Relaxed structures from a DFT study of interstitial B in Bi3SbTe6 (R-3m)

They can include metastable forms and reference structures, such as a clean host or a free molecule. Learned potentials proposed many of the starting structures, and made any amorphous part.

A periodic cell (BBi18Sb6Te36, charge -1), relaxed in r2SCAN+rVV10 with forces of up to 0.11 eV/Å left:
61
Lattice="-4.3691 -2.5225 -10.4233 8.7383 5.045 -10.4233 0 -15.1351 0" pbc="T T T"
Sb 4.366 -7.562 -18.883
Bi 4.296 -0.007 -18.923
Te 1.922 -13.875 -17.233
Te 2.248 -6.303 -17.176
Te 4.373 -10.002 -17.08
Te 4.347 -2.51 -17.079
Te 2.102 -1.294 -14.262
Te 6.622 -1.276 -14.268
Te 4.384 2.513 -14.294
Te 0.003 -12.654 -14.235
Te 2.279 -8.786 -14.237
Te 6.506 -8.76 -14.219
Te 4.358 -5.125 -14.187
Te -0.021 -5.174 -14.117
Sb -0.008 -15.1 -12.562
Sb 4.362 -7.516 -12.59
Bi 4.382 -0.025 -12.603
Bi 2.193 -11.455 -12.481
Bi -2.197 -11.338 -12.478
Bi 0.025 -7.679 -12.473
Bi 6.625 3.744 -12.524
Bi 2.147 -3.78 -12.406
Bi 6.577 -3.755 -12.44
Bi -2.158 -3.746 -12.421
Te 2.039 1.151 -10.732
Te 6.731 1.196 -10.726
Te -2.218 -6.348 -10.457
Te -2.162 -13.887 -10.436
Te 0.022 -10.154 -10.379
Te 8.713 -10.069 -10.437
Te 2.169 -6.336 -10.437
Te 6.557 -6.29 -10.427
Te 0.02 -2.504 -10.411
Te 4.35 -2.519 -10.435
Te 4.389 -10.535 -10.025
Bi 0.065 -12.67 -8.463
Sb -0.046 -5.071 -8.469
Sb 4.39 1.099 -8.49
Bi -2.2 -16.383 -8.38
Bi -2.186 -8.848 -8.373
Bi 2.202 -8.803 -8.373
Bi 6.546 -8.734 -8.368
Bi 4.393 -5.059 -8.425
Bi 6.542 -1.175 -8.41
B 4.411 -11.798 -8.069
Bi 2.239 -1.275 -8.02
Te 2.512 -11.424 -6.808
Te -2.198 -3.85 -6.751
Te -2.163 -11.427 -6.72
Te -0.009 -7.525 -6.687
Te 2.067 -3.963 -6.652
Te -0.079 -15.129 -6.554
Te 4.374 -7.533 -6.588
Te 4.235 -0.303 -5.958
Te 2.283 -6.39 -3.888
Te 2.083 1.199 -3.884
Te 0.027 -10.07 -3.839
Te 0.029 -2.585 -3.824
Bi 0.018 -12.574 -2.117
Sb 0.053 -5.033 -2.149
Te 0.003 -7.561 -0.042

A periodic cell (BBi18Sb6Te36, atomic moments summing to 0.5 μB), relaxed in r2SCAN+rVV10 with forces of up to 0.11 eV/Å left:
61
Lattice="-4.3691 -2.5225 -10.4233 8.7383 5.045 -10.4233 0 -15.1351 0" pbc="T T T"
Sb 4.401 -7.584 -18.891
Bi 4.286 -0.024 -18.914
Te 1.879 -13.891 -17.27
Te 4.396 -10.02 -17.095
Te 2.266 -6.42 -17.093
Te 4.341 -2.521 -17.046
Te 6.516 -8.75 -14.253
Te 2.094 -1.282 -14.254
Te 4.366 2.514 -14.27
Te -0.012 -12.659 -14.187
Te 2.276 -8.825 -14.216
Te 0.012 -5.139 -14.163
Te 4.369 -5.108 -14.193
Te 6.626 -1.256 -14.249
Sb 4.395 -7.514 -12.613
Bi 4.385 -0.022 -12.6
Sb -0.021 -15.134 -12.55
Bi 0.041 -7.646 -12.479
Bi -2.147 -3.774 -12.451
Bi 6.629 3.737 -12.516
Bi 2.199 -11.43 -12.44
Bi -2.19 -11.347 -12.45
Bi 2.172 -3.778 -12.413
Bi 6.588 -3.746 -12.436
Te 6.734 1.227 -10.729
Te 2.054 1.15 -10.63
Te -2.204 -6.339 -10.451
Te -2.171 -13.89 -10.437
Te 0.002 -10.133 -10.38
Te 2.179 -6.323 -10.432
Te 6.57 -6.293 -10.437
Te 0.022 -2.522 -10.408
Te 4.363 -2.527 -10.414
Te 8.69 -2.495 -10.397
Te 4.376 -10.439 -10.077
Sb 4.411 1.201 -8.67
Sb -0.06 -5.095 -8.451
Bi 0.048 -12.646 -8.447
Bi -2.214 -8.849 -8.366
Bi 2.172 -8.777 -8.38
Bi 6.564 -8.742 -8.389
Bi 4.376 -5.085 -8.418
Bi -2.191 -1.275 -8.376
Bi 2.175 -1.366 -8.162
Bi 6.472 -1.327 -8.205
B 4.371 -11.736 -8.137
Te 2.503 -11.403 -6.84
Te -2.178 -11.412 -6.703
Te -0.022 -7.518 -6.667
Te -2.202 -3.858 -6.732
Te 2.081 -3.936 -6.657
Te -0.04 -15.151 -6.589
Te 4.383 -7.559 -6.612
Te 4.273 -0.268 -6.124
Te 2.141 1.228 -3.857
Te 0.022 -10.062 -3.816
Te 2.251 -6.363 -3.839
Te 0.043 -2.575 -3.829
Bi 0.006 -12.581 -2.112
Sb 0.073 -5.019 -2.142
Te -0.003 -15.13 -0.021

A periodic cell (BBi18Sb6Te36, charge +3), relaxed in r2SCAN+rVV10 with forces of up to 0.11 eV/Å left:
61
Lattice="-4.3691 -2.5225 -10.4233 8.7383 5.045 -10.4233 0 -15.1351 0" pbc="T T T"
Te 4.37 -5.065 -20.811
Te 4.374 2.526 -20.802
Sb 4.365 -7.612 -18.783
Bi 4.382 -0.045 -18.766
Te 4.399 -10.063 -17.088
Te 2.265 -6.331 -17.092
Te 2.139 1.236 -17.115
Te 4.345 -2.554 -17.019
Te 0 -5.052 -14.255
Te 4.363 2.52 -14.272
Te 0.043 -12.676 -14.205
Te 2.239 -8.802 -14.202
Te 6.469 -8.797 -14.173
Te 4.36 -5.112 -14.196
Te 2.154 -1.191 -14.207
Te 6.603 -1.226 -14.201
Bi -2.131 -11.388 -12.55
Bi 2.217 -11.324 -12.479
Bi 0.017 -7.547 -12.498
Sb 4.355 -7.539 -12.485
Bi 6.579 -3.779 -12.499
Bi 2.182 -3.719 -12.55
Bi 4.409 0.015 -12.478
Bi 6.498 3.751 -12.532
Bi -2.177 -3.941 -12.434
Sb 0.148 0.084 -12.386
Te 2.178 1.257 -10.467
Te -2.188 -13.866 -10.44
Te -0.022 -10.079 -10.422
Te 4.381 -10.101 -10.395
Te -2.179 -6.334 -10.428
Te 2.167 -6.294 -10.386
Te 6.532 -6.286 -10.426
Te 0.005 -2.531 -10.436
Te 4.368 -2.547 -10.426
Te 6.549 1.279 -10.392
Bi -0.065 -12.597 -8.471
Bi 2.173 -8.663 -8.516
Bi 6.694 -1.355 -8.518
Bi -2.294 -1.323 -8.545
Bi 2.166 -1.326 -8.473
Sb 4.445 2.568 -8.475
Sb -0.043 -5.028 -8.355
Bi -2.182 -8.842 -8.306
Bi 6.52 -8.793 -8.341
Bi 4.357 -5.036 -8.304
Te -2.231 -11.396 -6.666
Te 0.017 -7.486 -6.666
Te -2.152 -3.768 -6.663
Te 2.122 -3.802 -6.665
Te 2.227 -11.642 -6.608
Te 4.326 -7.572 -6.593
Te 4.138 0.184 -6.612
Te 0.28 0.16 -6.507
B 2.214 1.277 -5.898
Te -0.007 -10.09 -3.828
Te 2.125 -6.281 -3.771
Te -0.015 -2.615 -3.752
Te 2.216 -13.853 -3.62
Sb 0.019 -5.071 -2.063
Bi -0.132 -12.529 -2.005

A periodic cell (BBi18Sb6Te36, charge +2, atomic moments summing to 0.5 μB), relaxed in r2SCAN+rVV10:
61
Lattice="-4.3691 -2.5225 -10.4233 8.7383 5.045 -10.4233 0 -15.1351 0" pbc="T T T"
Te 4.359 -5.112 -20.802
Sb 4.351 -7.506 -18.886
Bi 4.364 -0.084 -18.889
Te 2.264 -6.372 -17.081
Te 4.381 -10.415 -16.99
Te 4.344 -2.538 -17.02
Te 2.442 1.369 -16.971
B 4.379 2.474 -16.298
Te 0.005 -5.064 -14.269
Te -0.011 -12.719 -14.168
Te 2.25 -8.845 -14.199
Te 6.512 -8.837 -14.181
Te 4.383 -5.149 -14.205
Te 2.122 -1.272 -14.161
Te 6.602 -1.253 -14.193
Te 4.358 2.469 -14.024
Bi -2.202 -11.379 -12.483
Bi 0.006 -7.58 -12.514
Sb 4.418 -7.603 -12.509
Bi -2.133 -3.843 -12.473
Bi 2.186 -3.838 -12.489
Bi 6.591 -3.824 -12.502
Sb -0.042 -0.058 -12.476
Bi 2.06 -11.299 -12.395
Bi 4.386 -0.195 -12.386
Bi 6.677 3.804 -12.389
Te -2.181 -13.874 -10.44
Te -0.032 -10.101 -10.419
Te 4.357 -10.131 -10.422
Te -2.169 -6.358 -10.434
Te 2.144 -6.337 -10.357
Te 6.547 -6.327 -10.431
Te 0.032 -2.573 -10.435
Te 4.378 -2.611 -10.414
Te -4.351 -2.544 -10.44
Te 6.547 1.218 -10.415
Te 2.216 1.244 -10.338
Bi 6.507 -8.851 -8.459
Sb 0.113 -5.173 -8.504
Sb 4.217 2.395 -8.537
Bi -2.116 -1.255 -8.434
Bi -0.052 -12.65 -8.326
Bi 2.184 -8.913 -8.338
Bi -2.228 -8.832 -8.31
Bi 4.393 -5.142 -8.298
Bi 2.168 -1.349 -8.333
Bi 6.524 -1.285 -8.34
Te 2.242 -11.459 -6.664
Te -2.283 -11.415 -6.658
Te 0.011 -7.534 -6.669
Te 2.123 -3.895 -6.659
Te 4.343 0.044 -6.664
Te 4.374 -7.646 -6.588
Te -2.412 -3.675 -6.571
Te -0.003 -0.045 -6.59
Te 0.02 -10.119 -3.85
Te 2.13 -6.299 -3.79
Te 0.007 -2.614 -3.754
Te 2.246 1.259 -3.752
Sb 0.026 -5.083 -2.058
Bi 0.019 -12.587 -2.047

A periodic cell (BBi18Sb6Te36, charge +2, atomic moments summing to 0.6 μB), relaxed in r2SCAN+rVV10 with forces of up to 0.19 eV/Å left:
61
Lattice="-4.3691 -2.5225 -10.4233 8.7383 5.045 -10.4233 0 -15.1351 0" pbc="T T T"
Bi 4.328 -0.041 -18.777
B 3.371 -8.151 -18.581
Te 4.15 -9.859 -17.243
Te 2.282 -6.617 -17.245
Te 2.1 1.153 -17.053
Te 4.346 -2.563 -17.03
Te 0.023 -12.694 -14.238
Te 4.342 -12.615 -14.228
Te -0.008 -5.076 -14.226
Te 2.165 -1.309 -14.221
Te 6.574 -1.259 -14.2
Te 2.219 -8.814 -14.135
Te 6.451 -8.817 -14.147
Te 4.331 -5.141 -14.147
Bi -2.148 -11.335 -12.582
Sb 0.074 -0.06 -12.588
Sb 4.286 -7.618 -12.478
Bi -2.178 -3.78 -12.467
Bi 6.554 -3.779 -12.462
Bi 4.378 -0.007 -12.459
Bi 2.179 -11.405 -12.433
Bi 6.502 -11.356 -12.44
Bi -0.047 -7.555 -12.428
Bi 2.16 -3.833 -12.435
Te -2.026 -13.954 -10.539
Te -0.046 -10.123 -10.424
Te 4.314 -10.144 -10.408
Te 8.699 -10.108 -10.411
Te -2.221 -6.298 -10.411
Te 2.113 -6.336 -10.405
Te 4.338 -2.553 -10.415
Te -0.054 -2.512 -10.405
Te 2.175 1.218 -10.411
Te 6.541 1.201 -10.408
Te 6.662 -6.248 -10.106
Sb -3.507 -12.117 -8.852
Bi -2.255 -16.379 -8.394
Bi 6.42 -8.969 -8.358
Bi 2.133 -8.865 -8.362
Bi 4.179 -5.1 -8.351
Sb -0.071 -4.996 -8.403
Bi 2.133 -1.281 -8.359
Bi 6.54 -1.34 -8.395
Sb 4.383 2.428 -8.411
Bi 0.154 -12.62 -8.3
Bi -2.11 -8.697 -8.309
Te -2.191 -3.778 -6.663
Te 4.378 -0.014 -6.669
Te -0.039 -15.144 -6.604
Te 2.307 -11.41 -6.624
Te 4.283 -7.623 -6.597
Te 0.014 -7.445 -6.625
Te 2.05 -3.804 -6.624
Te -2.059 -11.279 -6.494
Te -0.027 -10.11 -3.837
Te 2.128 -6.255 -3.815
Te -0.042 -2.518 -3.803
Te 2.203 1.271 -3.778
Sb -0.012 -4.959 -2.17
Bi 0.008 -12.623 -2.035
Te 0.014 -7.394 -0.125

A periodic cell (BBi18Sb6Te36, atomic moments summing to 0.5 μB), relaxed in r2SCAN+rVV10:
61
Lattice="-4.3691 -2.5225 -10.4233 8.7383 5.045 -10.4233 0 -15.1351 0" pbc="T T T"
Te 4.374 -4.964 -20.797
Sb 4.457 -7.564 -18.907
Bi 4.253 -0.012 -18.774
Te 2.414 -6.398 -17.166
Te 2.084 -13.856 -17.062
Te 4.384 -9.988 -17.097
Te 4.344 -2.511 -16.952
Te 0.69 -5.435 -14.38
Te 4.36 -12.562 -14.216
Te 2.139 -1.204 -14.162
Te -0.006 -12.638 -14.133
Te 2.244 -8.843 -14.074
Te 6.487 -8.764 -14.117
Te 4.463 -5.05 -14.099
Te 6.613 -1.206 -14.14
Sb 0.034 -15.098 -12.392
Bi 2.203 -11.366 -12.439
Bi -2.193 -11.325 -12.406
Bi 6.525 -11.312 -12.39
Bi 6.608 -3.789 -12.431
Bi 4.348 0.059 -12.437
Bi 0.006 -7.648 -12.305
Sb 4.377 -7.597 -12.348
Bi 2.305 -3.687 -12.348
Te -2.093 -13.89 -10.425
Te 4.346 -10.055 -10.362
Te 6.543 -6.264 -10.382
Te 2.191 -6.24 -10.368
Te -4.338 -2.551 -10.411
Te -0.045 -2.544 -10.426
Te 4.403 -2.469 -10.398
Te 2.187 1.259 -10.396
Te 6.528 1.274 -10.402
Te -0.004 -10.094 -10.346
Te -2.161 -6.228 -10.312
Sb -0.204 -5.102 -8.492
Bi 2.041 -1.294 -8.479
Bi -2.209 -16.401 -8.36
Bi 6.625 -8.825 -8.43
Bi -0.003 -12.623 -8.297
Sb 4.353 -12.508 -8.347
Bi -2.217 -8.786 -8.347
Bi 2.19 -8.735 -8.304
Bi 4.41 -5.039 -8.293
Bi 6.522 -1.252 -8.232
Te 2.258 -11.3 -6.656
Te -2.211 -3.838 -6.688
Te -0.022 -15.143 -6.596
Te -2.234 -11.381 -6.642
Te -0.029 -7.454 -6.627
Te 4.4 -7.532 -6.574
Te 2.317 -3.588 -6.416
Te 4.222 -0.248 -6.389
B 3.384 -1.993 -5.15
Te -0.278 -2.621 -3.868
Te 2.208 -13.637 -3.806
Te 0.029 -10.079 -3.761
Te 2.137 -6.225 -3.69
Bi 2.311 -1.359 -3.073
Bi -0.004 -12.598 -1.961
Sb -0.077 -5.022 -2.045

A periodic cell (BBi18Sb6Te36, charge -1), relaxed in r2SCAN+rVV10 with forces of up to 0.13 eV/Å left:
61
Lattice="-4.3691 -2.5225 -10.4233 8.7383 5.045 -10.4233 0 -15.1351 0" pbc="T T T"
Sb 4.328 -7.495 -18.928
Bi 4.364 -0.051 -18.838
Te 4.379 -9.876 -17.236
Te 2.235 -6.359 -17.084
Te 2.156 1.246 -17.141
Te 4.305 -2.478 -16.985
Te 4.908 2.828 -15.012
Te 0.068 -5.075 -14.262
Te 0.022 -12.71 -14.178
Te 2.318 -8.946 -14.16
Te 6.561 -8.759 -14.195
Te 4.386 -5.113 -14.218
Te 2.111 -1.198 -14.174
Te 6.519 -1.095 -14.157
B 3.823 2.205 -13.336
Bi -2.171 -11.311 -12.488
Bi 0.08 -7.607 -12.519
Sb 4.382 -7.581 -12.46
Bi -2.122 -3.808 -12.481
Bi 2.23 -3.798 -12.487
Bi 6.562 -3.699 -12.519
Sb -0.019 -0.01 -12.457
Bi 6.649 3.836 -12.47
Bi 2.178 -11.506 -12.349
Bi 4.232 0.069 -12.346
Te 2.258 -6.374 -10.507
Te -2.158 -6.319 -10.475
Te 6.558 -6.278 -10.476
Te -2.177 -13.831 -10.437
Te 4.385 -10.119 -10.419
Te 0.044 -2.543 -10.439
Te 6.539 1.287 -10.414
Te -0.113 -10.05 -10.286
Te 4.353 -2.646 -10.284
Te 2.102 1.213 -10.246
Sb 0.045 -5.122 -8.507
Bi -2.211 -8.821 -8.376
Bi 6.507 -8.81 -8.415
Bi 4.365 -5.077 -8.375
Bi -2.122 -1.227 -8.425
Sb 4.344 2.506 -8.388
Bi -0.062 -12.589 -8.326
Bi 2.177 -8.85 -8.334
Bi 2.174 -1.33 -8.331
Bi 6.535 -1.261 -8.332
Te -1.991 -3.886 -6.817
Te -0.017 -7.504 -6.662
Te 2.222 -11.382 -6.625
Te -2.325 -11.348 -6.648
Te 4.376 -7.649 -6.562
Te 2.118 -3.907 -6.649
Te -0.038 -0.023 -6.578
Te 4.358 0.046 -6.628
Te 0.011 -10.02 -3.839
Te 2.135 -6.265 -3.794
Te 0.069 -2.554 -3.771
Te 2.255 1.3 -3.759
Bi 0.013 -12.549 -2.057
Sb -0.004 -5.032 -2.037
Te -0.018 -7.475 -0.085
Te 0.001 0 -0.09

A periodic cell (BBi18Sb6Te36, charge -1), relaxed in r2SCAN+rVV10 with forces of up to 0.14 eV/Å left:
61
Lattice="-4.3691 -2.5225 -10.4233 8.7383 5.045 -10.4233 0 -15.1351 0" pbc="T T T"
Te 4.209 -4.992 -20.585
Bi 4.383 -0.117 -18.863
Sb 4.257 -7.56 -18.733
Te 2.216 1.154 -17.24
Te 4.315 -10.077 -17.05
Te 2.134 -6.311 -16.965
Te 4.35 -2.543 -16.95
Te 0.337 -12.453 -14.816
Te 0.009 -5.06 -14.317
Te 4.424 2.527 -14.309
Te 2.309 -8.76 -14.198
Te 6.495 -8.809 -14.179
Te 4.429 -5.053 -14.162
Te 6.621 -1.255 -14.188
Te 1.985 -1.127 -14.195
B -1.39 -13.056 -13.571
Bi 2.187 -11.376 -12.634
Bi 2.131 -3.683 -12.579
Bi 4.283 0.016 -12.559
Sb -0.543 -14.918 -12.517
Bi 0.033 -7.555 -12.508
Sb 4.382 -7.527 -12.451
Bi -2.145 -3.906 -12.409
Bi 6.541 3.731 -12.448
Bi 6.516 -3.698 -12.328
Bi -2.203 -11.31 -12.134
Te 4.369 -10.111 -10.505
Te 2.217 -6.271 -10.481
Te 4.406 -2.497 -10.542
Te 2.156 1.244 -10.456
Te 6.599 1.183 -10.521
Te 0.075 -10.104 -10.402
Te -2.127 -6.425 -10.442
Te 6.567 -6.285 -10.416
Te -4.345 -2.589 -10.422
Te -0.007 -2.598 -10.335
Te -2.349 -13.913 -10.204
Sb 4.326 2.452 -8.594
Sb -0.002 -5.051 -8.482
Bi -0.036 -12.63 -8.403
Bi 6.53 -8.89 -8.433
Bi 2.195 -8.765 -8.376
Bi 4.318 -5.025 -8.402
Bi -2.192 -8.859 -8.263
Bi -2.236 -1.344 -8.311
Bi 6.525 -1.264 -8.262
Bi 2.111 -1.221 -8.273
Te 2.348 -11.422 -6.842
Te 4.398 -7.491 -6.659
Te -2.109 -3.933 -6.684
Te 2.108 -3.846 -6.673
Te -0.048 -15.153 -6.58
Te -2.221 -11.417 -6.613
Te 0.039 -7.587 -6.592
Te 4.266 0.17 -6.606
Te 0.789 -10.395 -3.923
Te 2.224 -6.427 -3.716
Te 0.041 -2.661 -3.747
Te 2.096 1.092 -3.705
Sb 0.032 -5.089 -2.064
Bi -0.051 -12.679 -2.013

A periodic cell (BBi18Sb6Te36, charge +3), relaxed in r2SCAN+rVV10 with forces of up to 0.17 eV/Å left:
61
Lattice="-4.3691 -2.5225 -10.4233 8.7383 5.045 -10.4233 0 -15.1351 0" pbc="T T T"
Sb 4.338 -7.555 -18.894
Bi 4.297 0.011 -18.808
Te 2.102 -13.878 -17.135
Te 4.365 -9.985 -17.135
Te 2.234 -6.327 -17.114
Te 4.327 -2.507 -17.054
Te 0.001 -5.003 -14.338
Te -0.018 -12.662 -14.185
Te 4.34 -12.561 -14.207
Te 2.226 -8.811 -14.249
Te 6.463 -8.761 -14.183
Te 4.397 -5.057 -14.246
Te 2.15 -1.165 -14.249
Te 6.607 -1.192 -14.152
Sb -0.006 -15.064 -12.606
Bi 0.001 -7.546 -12.599
Sb 4.39 -7.544 -12.605
Bi -2.204 -3.732 -12.607
Bi 2.25 -3.704 -12.584
Bi -2.212 -11.33 -12.436
Bi 2.18 -11.301 -12.432
Bi 6.524 -11.33 -12.437
Bi 6.573 -3.778 -12.437
Bi 4.349 0.071 -12.436
Te 4.336 -2.5 -10.454
Te -2.2 -13.88 -10.429
Te 2.146 -13.891 -10.426
Te -0.021 -10.037 -10.442
Te 4.324 -10.038 -10.43
Te 6.487 -6.269 -10.426
Te -1.953 -6.125 -10.379
Te 1.909 -6.119 -10.373
Te -0.015 -2.8 -10.363
Te 6.565 1.294 -10.424
B -0.012 -5.012 -9.819
Sb 4.335 -12.584 -8.473
Bi -2.218 -16.339 -8.394
Bi -0.02 -12.578 -8.408
Bi -2.248 -8.837 -8.385
Bi 2.182 -8.827 -8.399
Bi 6.54 -8.804 -8.411
Bi 4.373 -5.032 -8.356
Bi 2.163 -1.202 -8.357
Bi 6.512 -1.244 -8.38
Sb -0.026 -5.015 -7.526
Te -2.266 -11.357 -6.712
Te 2.24 -11.339 -6.717
Te 4.341 0.117 -6.691
Te -0.022 -15.082 -6.637
Te 4.368 -7.555 -6.643
Te -0.022 -7.629 -6.473
Te -2.288 -3.711 -6.467
Te 2.251 -3.704 -6.411
Te 2.184 -13.785 -3.83
Te -0.003 -10.077 -3.788
Te 2.113 -6.295 -3.782
Te -0.059 -2.531 -3.787
Sb -0.031 -5.024 -2.14
Bi 0.006 -12.582 -2.011
Te 0.004 -15.118 -0.019
Te 0.001 -7.511 -0.003

A periodic cell (BBi36Sb12Te72, charge +3), relaxed in r2SCAN+rVV10:
121
Lattice="-4.3691 -12.6126 10.4233 -13.1074 2.5225 10.4233 -13.1074 -2.5225 -10.4233" pbc="T T T"
Te -15.385 -3.808 -6.682
Te -13.108 -2.527 -3.872
Te -15.342 -6.28 -3.786
Te -17.474 -2.588 -3.794
Te -8.72 -2.564 -3.814
Sb -8.673 -5.008 -2.229
Bi -15.315 -8.848 -2.053
Sb -17.488 -5.062 -2.072
Bi -13.126 -5.054 -2.122
Bi -19.685 -1.279 -2.105
Bi -15.296 -1.276 -2.104
Bi -10.967 -1.242 -2.122
Bi -6.642 -1.166 -1.963
Te -15.289 -11.354 -0.028
Te -17.476 -7.569 -0.03
Te -13.087 -7.56 -0.034
Te -8.734 -7.595 0.041
Te -23.999 -3.767 0.046
Te -19.678 -3.8 -0.048
Te -15.276 -3.795 -0.047
Te -10.94 -3.774 0.04
Te -6.573 -3.798 -0.028
Sb -22.03 -2.635 1.817
Sb -12.93 -2.622 1.817
Bi -17.482 -2.592 1.896
Bi -19.666 -13.842 2.03
Bi -21.842 -10.095 2.015
Sb -17.469 -10.076 1.995
Bi -13.113 -10.075 1.996
Bi -19.662 -6.318 2.012
Bi -15.299 -6.316 2.001
Sb -4.359 -2.503 1.992
Bi -15.264 -13.843 2.053
Bi -24.063 -6.367 2.053
Bi -10.927 -6.309 2.094
Bi -6.524 -6.247 2.075
Bi -26.266 -2.529 2.07
Bi -8.675 -2.519 2.075
Te -17.49 -12.548 3.732
Te -24.109 -8.904 3.743
Te -19.618 -8.87 3.725
Te -15.355 -8.864 3.725
Te -10.866 -8.879 3.715
Te -6.639 -8.851 3.709
Te -21.88 -4.992 3.69
Te -13.123 -4.968 3.71
Te -4.357 -4.961 3.744
Te -23.996 -1.319 3.697
Te -10.982 -1.326 3.705
Te -6.476 -1.282 3.746
Te -21.851 -12.61 3.79
Te -13.101 -12.61 3.763
Te -26.239 -5.06 3.807
Te -17.482 -5.041 3.75
Te -8.735 -5.04 3.829
Te -19.4 -1.113 3.829
Te -15.567 -1.121 3.827
B -17.491 -0.01 4.506
Te -21.842 -7.566 6.548
Te -8.73 -0.008 6.545
Te -24.084 -11.322 6.626
Te -19.597 -11.317 6.62
Te -15.334 -11.315 6.617
Te -26.216 -7.63 6.636
Te -17.459 -7.63 6.617
Te -13.107 -7.569 6.574
Te -8.735 -7.631 6.647
Te -4.363 -7.554 6.572
Te -19.685 -3.751 6.609
Te -10.984 -3.768 6.621
Te -6.486 -3.754 6.633
Te -23.966 -3.749 6.603
Te -13.11 -0.062 6.629
Te -10.877 -11.309 6.663
Te -6.601 -11.311 6.651
Te -15.244 -3.775 6.652
Te -17.478 -0.003 6.783
Bi -21.857 -10.093 8.319
Sb -17.484 -10.11 8.343
Bi -4.378 -10.06 8.34
Bi -19.669 -6.369 8.303
Bi -24.047 -6.324 8.301
Sb -13.182 -2.582 8.296
Bi -8.743 -2.544 8.294
Bi -10.914 1.259 8.283
Sb -26.229 -10.101 8.353
Bi -13.116 -10.061 8.364
Sb -8.745 -10.087 8.384
Bi -15.277 -6.378 8.381
Bi -10.937 -6.329 8.359
Bi -6.554 -6.332 8.351
Bi -15.182 1.333 8.444
Bi -17.476 -2.644 8.482
Te -26.236 -12.619 10.376
Te -21.847 -12.609 10.353
Te -17.464 -12.615 10.372
Te -13.141 -12.609 10.4
Te -8.746 -12.61 10.396
Te -24.03 -8.812 10.377
Te -19.656 -8.813 10.372
Te -15.31 -8.841 10.405
Te -10.936 -8.832 10.399
Te -6.556 -8.829 10.396
Te -17.49 -5.076 10.405
Te -13.119 -5.049 10.398
Te -8.753 -5.044 10.392
Te -15.291 -1.271 10.397
Sb -21.838 -7.363 12.25
Bi -24.082 -11.322 12.318
Bi -19.646 -11.338 12.338
Sb -13.125 -7.582 12.421
Bi -15.323 -11.337 12.5
Bi -10.906 -11.326 12.454
Bi -17.477 -7.6 12.501
Bi -15.276 -3.783 12.454
Te -17.519 -10.113 14.224
Te -13.122 -10.036 14.161
Te -15.25 -6.351 14.164
Te -21.865 -10.397 14.253
Te -15.229 -8.784 17.048
Te -17.457 -10.088 20.81

A periodic cell (BBi18Sb6Te36, charge +2, atomic moments summing to 0.6 μB), relaxed in r2SCAN+rVV10 with forces of up to 0.13 eV/Å left:
61
Lattice="-4.3691 -2.5225 -10.4233 8.7383 5.045 -10.4233 0 -15.1351 0" pbc="T T T"
Sb 4.336 -7.588 -18.933
Bi 4.39 -0.019 -18.818
Te 4.361 -10.002 -17.153
Te 2.236 -6.366 -17.168
Te 4.352 -2.554 -17.087
Te 2.406 1.376 -16.924
Te -0.057 -12.677 -14.251
Te 2.187 -8.808 -14.258
Te 2.107 -1.293 -14.25
Te 6.58 -1.286 -14.259
Te 4.403 2.529 -14.317
Te 6.513 -8.8 -14.249
Te 4.335 -5.16 -14.202
Te -0.01 -5.125 -14.22
Bi 2.169 -11.362 -12.597
Sb 4.36 -7.564 -12.606
Sb -0.038 -0.031 -12.622
Bi 4.358 -0.031 -12.595
Bi 6.602 3.8 -12.566
Bi -2.225 -11.379 -12.462
Bi -2.158 -3.828 -12.472
Bi 2.148 -3.821 -12.465
Bi -0.006 -7.597 -12.444
Bi 6.536 -3.792 -12.447
Te -2.179 -13.899 -10.464
Te -0.009 -10.143 -10.461
Te 2.175 -6.354 -10.476
Te 6.516 -6.358 -10.475
Te -2.238 -6.33 -10.479
Te -0.011 -2.519 -10.471
Te 4.327 -2.522 -10.463
Te 8.699 -2.521 -10.476
Te 4.353 -10.427 -10.345
Te 2.432 1.395 -10.34
Te 6.257 1.397 -10.341
B 4.347 2.5 -9.696
Sb -0.025 -5.076 -8.512
Bi -0.068 -12.641 -8.391
Bi -2.217 -8.847 -8.437
Bi 2.132 -8.834 -8.417
Bi 6.561 -8.817 -8.393
Bi 4.348 -5.081 -8.434
Bi -2.205 -1.286 -8.419
Bi 2.133 -1.319 -8.398
Bi 6.531 -1.317 -8.415
Sb 4.341 2.496 -7.391
Te -2.294 -11.404 -6.74
Te 4.34 -7.579 -6.668
Te -0.018 -7.504 -6.743
Te -2.108 -3.856 -6.732
Te 2.094 -3.864 -6.746
Te -0.031 -0.027 -6.637
Te 1.938 -11.249 -6.514
Te 4.34 -0.274 -6.516
Te -0.059 -10.073 -3.796
Te 2.077 -6.293 -3.78
Te 0.016 -2.59 -3.829
Te 2.229 1.28 -3.795
Sb 0.008 -5.073 -2.185
Bi -0.015 -12.585 -2.043
Te -0.008 -0.016 -0.035
